Computed values

tetragonal NaGaTe2 [No. 115], (001) biaxial strain, ε = -0.5% | HSE06+BSE | median optical transition energy E_med 4.075 eV